crystal & space group & method & V/N [Å³ per atom] \\
\hline
Sc3 Se2 Si1 & Immm, #71 & PET-OMat-S (machine-learned potential) & 20.6 \\